L12 Au3Cu (+3.6% shear strain between [110] and [001]) was studied in PBEsol, where its strain energy per atom equals 1.685 meV/atom and its shear stress component equals 1.506 GPa.
Within CHGNet 0.3.0 (machine-learned potential), TiMoGe2Si2 [Amm2] (-1% uniaxial strain along [001]) is found to have a strain energy per atom of 0.638 meV/atom and an axial stress under uniaxial loading (tensile positive) of -1.267 GPa.
Within PBEsol, Cu [Fm-3m] (+5.4% shear strain between [001] and [110]) (remark: doubtful) is found to have a strain energy per atom of 9.548 meV/atom.
Within PET-MAD-S 1.6 (machine-learned potential), copper(I) tetracyanoborate [P-43m, no. 215] (-2.4% biaxial strain in the (001) plane, other dimensions held) is found to have a strain energy per atom of 7.713 meV/atom and an average in-plane stress (σ_xx + σ_yy)/2 (tensile > 0) of -3.466 GPa.
paratellurite (tellurium dioxide) (-2% biaxial strain in the (110) plane) was studied in PBEsol, where its strain energy per atom equals 5.791 meV/atom and its average in-plane stress (σ_xx + σ_yy)/2 (tensile > 0) equals -3.463 GPa.
Within PET-MAD-S 1.6 (machine-learned potential), bismuth oxyselenide [I4/mmm, no. 139] (-3% biaxial strain in the (110) plane) is found to have a strain energy per atom of 17.93 meV/atom and an average in-plane stress (σ_xx + σ_yy)/2 (tensile > 0) of -5.510 GPa.
zinc blende magnesium selenide (-1.5% biaxial strain in the (001) plane) was studied in r²SCAN, where its strain energy per atom equals 1.825 meV/atom and its average in-plane stress (σ_xx + σ_yy)/2 (tensile > 0) equals -0.756 GPa.
Sn2Pb3Se2Te3 [R3m, no. 160] (-0.8% uniaxial strain along [1-100]) was studied in PBEsol, where its strain energy per atom equals 0.330 meV/atom and its axial stress under uniaxial loading (tensile positive) equals -0.430 GPa.
A15 trichromium silicide (-3.6% biaxial strain in the (110) plane) was studied in PET-OMat-S (machine-learned potential), where its strain energy per atom equals 49.36 meV/atom and its average in-plane stress (σ_xx + σ_yy)/2 (tensile > 0) equals -20.30 GPa.
Within PBEsol, GaBP2 [P3m1, no. 156] (+1.5% biaxial strain in the (0001) plane) is found to have a strain energy per atom of 5.378 meV/atom and an average in-plane stress (σ_xx + σ_yy)/2 (tensile > 0) of 3.616 GPa.
Within MS0, Ga2AlP2As [P3m1] (+1.2% biaxial strain in the (0001) plane) is found to have a strain energy per atom of 1.922 meV/atom and an average in-plane stress (σ_xx + σ_yy)/2 (tensile > 0) of 1.508 GPa.
lonsdaleite silicon (+4.5% shear strain between [1-100] and [0001]) was studied in SCC-DFTB (tight binding), where its strain energy per atom equals 6.865 meV/atom and its shear stress component equals 2.398 GPa.
Within MS1, AlGe2Sb [I-42d, no. 122] (+0.8% biaxial strain in the (001) plane) is found to have a strain energy per atom of 1.091 meV/atom and an average in-plane stress (σ_xx + σ_yy)/2 (tensile > 0) of 0.847 GPa.
Within PET-MAD-S 1.6 (machine-learned potential), Ta2W4Mo [R-3m] (+1.6% uniaxial strain along [0001], other dimensions held) is found to have a strain energy per atom of 4.241 meV/atom and an axial stress under uniaxial loading (tensile positive) of 5.050 GPa.
TeSeO6 [R-3, no. 148] (+2.4% uniaxial strain along [0001], other dimensions held) was studied in r²SCAN, where its strain energy per atom equals 6.127 meV/atom and its axial stress under uniaxial loading (tensile positive) equals 7.725 GPa.
Within PET-OMAD-S (machine-learned potential), indium gallium aluminum nitride (InGaAlN3) [P3m1, no. 156] (+2% uniaxial strain along [0001]) is found to have a strain energy per atom of 4.711 meV/atom and an axial stress under uniaxial loading (tensile positive) of 6.135 GPa.
In3Al2P2As3 [Imm2] (+1.5% shear strain between [100] and [001]) was studied in MACE-MPA-0 (machine-learned potential), where its strain energy per atom equals 0.738 meV/atom and its shear stress component equals 0.611 GPa.
Within WC, wurtzite beryllium selenide [P6_3mc, no. 186] (+1.5% biaxial strain in the (11-20) plane) is found to have a strain energy per atom of 3.866 meV/atom and an average in-plane stress (σ_xx + σ_yy)/2 (tensile > 0) of 2.587 GPa.
epsilon-indium monoselenide (+0.5% uniaxial strain along [11-20]) was studied in MACE-MPA-0+D3(BJ) (machine-learned potential), where its strain energy per atom equals 0.127 meV/atom and its axial stress under uniaxial loading (tensile positive) equals 0.267 GPa.
Within r²SCAN, SrTa2S5O [Cm, no. 8] (+2% uniaxial strain along [001], other dimensions held) is found to have a strain energy per atom of 1.548 meV/atom and an axial stress under uniaxial loading (tensile positive) of 1.091 GPa.
BaGeAs2O8 [C2/m] (-0.5% biaxial strain in the (001) plane) was studied in r²SCAN, where its strain energy per atom equals 0.432 meV/atom and its average in-plane stress (σ_xx + σ_yy)/2 (tensile > 0) equals -1.002 GPa.
Within PET-MAD-S 1.6 (machine-learned potential), Ge5Si [I-4m2, no. 119] (-0.8% biaxial strain in the (001) plane) is found to have a strain energy per atom of 1.012 meV/atom and an average in-plane stress (σ_xx + σ_yy)/2 (tensile > 0) of -0.933 GPa.
the Sc-Zr-In compound Sc2ZrIn [P4/mmm, no. 123] (+2% biaxial strain in the (001) plane) was studied in PET-OMAD-S (machine-learned potential) (remark: doubtful: it relaxed to a cell whose proportions differ from the given one's by over 8%), where its strain energy per atom equals 2.632 meV/atom and its average in-plane stress (σ_xx + σ_yy)/2 (tensile > 0) equals 0.906 GPa.
2H-SiC [P63mc] (-0.8% uniaxial strain along [1-100]) was studied in r²SCAN, where its strain energy per atom equals 1.083 meV/atom and its axial stress under uniaxial loading (tensile positive) equals -4.140 GPa.